When a (100) film of SrRhZn (about 9 Å thick (on the ordered crystal's own axes), with Ru for the outermost Rh) is calculated with GGA-PBEsol, the mean distance to the nearest neighbour is 2.688 Å, the height between the outermost atoms is 8.472 Å and the distance from a replaced site to the nearest atom of the rest of the film is 2.461 Å.
We ran HSE on the (110) facet of AlGaInP3 (space group Cmc21, no. 36) (d_slab = 7.7 Å) and found that its mean distance to the nearest neighbour is 2.345 Å, its distance between the film's outermost nuclei is 7.246 Å and its shortest distance between two atoms is 2.271 Å.
We ran GGA-PBEsol on the (110) facet of CoMoSi (space group F-43m, no. 216) (d_slab = 9.7 Å) and found that its mean distance to the nearest neighbour is 2.310 Å, its distance between the film's outermost nuclei is 7.974 Å and its shortest distance between two atoms is 2.227 Å.
When the (0001) facet of hcp calcium (d_slab = 12.8 Å) is calculated with r²SCAN, the mean distance to the nearest neighbour is 3.907 Å, the distance between the film's outermost nuclei is 9.639 Å and the shortest distance between two atoms is 3.907 Å.
We ran GGA-PBEsol on a film, in (001) orientation, of Cr2W (approximately 13 Å thick, with Mo on the outermost Cr sites) and found that its mean distance to the nearest neighbour is 2.550 Å, its height between the outermost atoms is 11.98 Å and its distance from a replaced site to the nearest atom of the rest of the film is 2.618 Å.
When a film, in (110) orientation, of Pd5Pt4Zn4 (around 14 Å in thickness, indices relative to the ordered structure's axes, outermost Pt exchanged for Ir) is calculated with GGA-PBEsol, the mean distance to the nearest neighbour is 2.577 Å, the height between the outermost atoms is 12.54 Å and the distance from a replaced site to the nearest atom of the rest of the film is 2.452 Å.
When the (010) facet of strontium trisulfide (space group Aea2, no. 41) (d_slab = 8.1 Å) is calculated with HSE, the mean distance to the nearest neighbour is 2.289 Å, the distance between the film's outermost nuclei is 6.795 Å and the shortest distance between two atoms is 2.061 Å.
We ran r2SCAN+rVV10 on a nanosheet of tungsten dichloride dioxide (space group Cc, no. 9) (2 layers thick) and found that its mean distance to the nearest neighbour is 1.973 Å, its height between the outermost atoms is 11.53 Å and its mean spacing of the layers is 6.998 Å.
When a film, in (010) orientation, of CoGa2Mg (around 7 Å in thickness, indices relative to the ordered structure's axes, outermost Ga exchanged for In) is calculated with GGA-PBEsol, the mean distance to the nearest neighbour is 2.446 Å, the height between the outermost atoms is 7.557 Å and the distance from a replaced site to the nearest atom of the rest of the film is 2.482 Å.
When the (100) facet of AuPtW (space group P4/nmm, no. 129) (d_slab = 9.7 Å) is calculated with r²SCAN, the mean distance to the nearest neighbour is 2.677 Å, the distance between the film's outermost nuclei is 8.296 Å and the shortest distance between two atoms is 2.570 Å.
When the (110) facet of CuIr2Sc3 (space group P4/mmm, no. 123) (d_slab = 4.4 Å) is calculated with r²SCAN, the mean distance to the nearest neighbour is 2.623 Å, the distance between the film's outermost nuclei is 2.387 Å and the shortest distance between two atoms is 2.577 Å.
When the (100) facet of CoCuPt2 (space group I4/mmm, no. 139) (d_slab = 3.8 Å) is calculated with r²SCAN, the mean distance to the nearest neighbour is 2.561 Å, the distance between the film's outermost nuclei is 2.214 Å and the shortest distance between two atoms is 2.544 Å.
When a nanosheet of NbS5Se5W4 (space group Cm, no. 8) (layer count 1) is calculated with r2SCAN+D3(BJ), the mean distance to the nearest neighbour is 2.444 Å, the height between the outermost atoms is 3.610 Å, the lattice constant a is 3.276 Å and the lattice constant b is 28.35 Å.
When a (001) film of ZrGa2Al3 (about 12 Å thick (on the ordered crystal's own axes), with Ge for the outermost Al) is calculated with GGA-PBEsol, the mean distance to the nearest neighbour is 2.647 Å, the height between the outermost atoms is 10.24 Å and the distance from a replaced site to the nearest atom of the rest of the film is 2.535 Å.
When the (101) facet of BaO6Sc2Sr2 (space group I4/mmm, no. 139) (d_slab = 4.0 Å) is calculated with HSE, the mean distance to the nearest neighbour is 2.128 Å, the distance between the film's outermost nuclei is 3.567 Å and the shortest distance between two atoms is 1.949 Å.
When the (110) facet of Al2RhRu (space group Fm-3m, no. 225) (d_slab = 6.3 Å) is calculated with r²SCAN, the mean distance to the nearest neighbour is 2.551 Å, the distance between the film's outermost nuclei is 4.184 Å and the shortest distance between two atoms is 2.536 Å.
When the (11-20) facet of Cu2Se2Sr (space group P-3m1, no. 164) (d_slab = 4.1 Å) is calculated with HSE, the mean distance to the nearest neighbour is 2.501 Å, the distance between the film's outermost nuclei is 2.272 Å and the shortest distance between two atoms is 2.375 Å.
When the (100) facet of Ge2HfTa2 (space group P4/mbm, no. 127) (d_slab = 3.5 Å) is calculated with r²SCAN, the mean distance to the nearest neighbour is 2.631 Å, the distance between the film's outermost nuclei is 2.597 Å and the shortest distance between two atoms is 2.484 Å.
We ran r2SCAN+D3(BJ) on a nanosheet of S2Se2TaW (space group Cm, no. 8) (2 layers thick) and found that its mean distance to the nearest neighbour is 2.463 Å, its height between the outermost atoms is 9.498 Å and its mean spacing of the layers is 6.261 Å.
We ran HSE06+D3 on a nanosheet of Pt3S5Se (space group Cm, no. 8) (2 layers thick) and found that its mean distance to the nearest neighbour is 2.380 Å, its height between the outermost atoms is 7.928 Å and its mean spacing of the layers is 5.305 Å.
We ran r²SCAN on the (110) facet of Al5AuRu4 (space group P4/mmm, no. 123) (d_slab = 8.6 Å) and found that its mean distance to the nearest neighbour is 2.542 Å, its distance between the film's outermost nuclei is 6.845 Å and its shortest distance between two atoms is 2.453 Å.
When the (11-20) facet of Co4IrRu2 (space group R3m, no. 160) (d_slab = 3.9 Å) is calculated with GGA-PBEsol, the mean distance to the nearest neighbour is 2.356 Å, the distance between the film's outermost nuclei is 2.508 Å and the shortest distance between two atoms is 2.229 Å.
When the (110) facet of CoNiSi (space group Pnma, no. 62) (d_slab = 4.4 Å) is calculated with r²SCAN, the mean distance to the nearest neighbour is 2.261 Å, the distance between the film's outermost nuclei is 3.573 Å and the shortest distance between two atoms is 2.193 Å.
When the (100) facet of ordered Ba0.5Sr0.5MgBi2 (space group I4mm, no. 107) (d_slab = 9.3 Å) is calculated with GGA-PBEsol, the mean distance to the nearest neighbour is 3.062 Å, the distance between the film's outermost nuclei is 7.716 Å and the shortest distance between two atoms is 2.778 Å.